polar o-phase (Pca21) ZrO₂ (010) film with 6 layers of metal ions and vacuum on both sides, polar along c, 1 × (2 N in place of 3 O) on each face of the 27 Å² cell by HSE06 on r2SCAN+rVV10 geometries (remark: not checked against measurements; the k-mesh can miss a band edge) → mean IE of the two faces 5.74 eV, electron affinity referenced to the mean vacuum level of the two surfaces 2.31 eV, calculated VBM–CBM gap (counting any surface states) 3.43 eV
freestanding Hf₀.₅Zr₀.₅O₂ membrane with (001) faces and 5 cation layers, derived from the monoclinic P21/c polymorph, Hf/Zr/Hf/Zr plane sequence, bare faces by one-shot HSE06 on r2SCAN+rVV10 orbitals and geometries (remark: not checked against measurements; the k-mesh can miss a band edge) → depth of the valence band maximum below the higher of the two surface vacuum levels 8.09 eV, depth of the valence band maximum below the lower of the two surface vacuum levels 8.03 eV, higher-vacuum-level-side electron affinity 2.96 eV, E_vac − E_CBM on the side where the vacuum level is lower 2.90 eV, calculated VBM–CBM gap (counting any surface states) 5.13 eV
polar o-phase (Pca21) HfO₂ (011) film with 8 layers of metal ions and vacuum on both sides, polar axis [001], H₂O-covered surfaces (4 H₂O/37 Å² each) by r2SCAN+rVV10 (remark: the same calculation in HSE06 missed its lab check; some molecules are loosely bound and turn easily; sensitive to the arrangement of H; the k-mesh can miss a band edge) → IE from the bulk valence band edge (P⁺ face) 5.57 eV, IE from the bulk valence band edge (P⁻ face) 6.89 eV
wurtzite ZnO (0001) slab model (space group P63mc, 3 cation layers, no substrate), 2×2 surface unit cell, area 36 Å², 2 F⁻ added to the positively charged face and an equal number of H⁺ to the negatively charged face by one-shot HSE06 on r2SCAN+rVV10 orbitals and geometries (remark: this method missed its lab check; sensitive to the arrangement of H; the k-mesh can miss a band edge) → IE from the bulk valence band edge (P⁺ face) 7.82 eV, IE from the bulk valence band edge (P⁻ face) 6.06 eV
wurtzite AlN (0001) slab model (space group P63mc, 6 cation layers, no substrate), 2×2 surface unit cell, area 33 Å², 2 Cl⁻ added to the positively charged face and an equal number of H⁺ to the negatively charged face by HSE06 on r2SCAN+rVV10 geometries (remark: this method missed its lab check; sensitive to the arrangement of H; the k-mesh can miss a band edge) → IE from the bulk valence band edge (P⁺ face) 6.78 eV, IE from the bulk valence band edge (P⁻ face) 7.88 eV
free-standing (10-10) film of 3 cation layers cut from hexagonal (P-3m1) La2O3, indices in the a, b, c = 3.9, 3.9, 6.1 Å setting, adsorbate-free by r2SCAN+rVV10 (remark: not checked against measurements; the k-mesh can miss a band edge) → mean IE of the two faces 4.99 eV, electron affinity referenced to the mean vacuum level of the two surfaces 1.79 eV, calculated VBM–CBM gap (counting any surface states) 3.20 eV
wurtzite GaN (112̄0) slab model (space group P63mc, 8 cation layers, no substrate), pristine surface by one-shot HSE06 on r2SCAN+rVV10 orbitals and geometries (remark: this method missed its lab check; the k-mesh can miss a band edge) → ionization energy from the bulk VBM averaged over both surfaces 6.66 eV
7-cation-layer free-standing (001) slab of C2/m θ-Al₂O₃, indices in the a, b, c = 11.8, 2.9, 5.6 Å setting, adsorbate-free by one-shot HSE06 on r2SCAN+rVV10 orbitals and geometries (remark: this method missed its lab check; the k-mesh can miss a band edge) → bulk-based ionization potential (IP) of the surface with higher E_vac 11.03 eV, ionisation energy I from bulk E_v at the face with lower E_vac 9.26 eV
free-standing slab model of the anatase (I41/amd) TiO₂ (101) surface containing 4 cation layers, oxygen added in peroxide form, 2 O per side in a 39 Å² (2×1) cell by one-shot HSE06 on r2SCAN+rVV10 orbitals and geometries (remark: this method missed its lab check; the k-mesh can miss a band edge) → ionization energy from the bulk VBM averaged over both surfaces 8.38 eV
a free-standing (001) film of 6 cation layers cut from polar orthorhombic (Pca21) HfO2, polar axis c, 1×2 cell, with 2 × (OH⁻ added on the positive face and H⁺ added on the negative face), doped with 1 Al for Hf and 1 F for O per 52 Å² cell, dopants in the outermost cation layer at the polarization's positive face by one-shot HSE06 on r2SCAN+rVV10 orbitals and geometries (remark: not checked against measurements; sensitive to the arrangement of H; the k-mesh can miss a band edge) → IE (positive polar face) 7.61 eV, ionization energy (IE) at the face with negative polarization charge 6.64 eV, E_ea (positively polarised face) 2.29 eV, electron affinity χ of the negatively poled surface 1.32 eV, calculated VBM–CBM gap (counting any surface states) 5.32 eV
a free-standing (101) film of 6 cation layers cut from rutile (P42/mnm) SnO2, with 1 × (3 O replaced by 2 N) on each face per 27 Å² cell by r2SCAN+rVV10 (remark: not checked against measurements; the k-mesh can miss a band edge) → mean IE of the two faces 6.80 eV, electron affinity referenced to the mean vacuum level of the two surfaces 5.54 eV, calculated VBM–CBM gap (counting any surface states) 1.26 eV
a free-standing (100) film of 8 cation layers cut from rock salt (Fm-3m) MgO, 2×2 cell, with 1 × (3 O replaced by 2 N) on each face per 35 Å² cell by one-shot HSE06 on r2SCAN+rVV10 orbitals and geometries (remark: this method missed its lab check; the k-mesh can miss a band edge) → ionization energy from the bulk VBM averaged over both surfaces 7.39 eV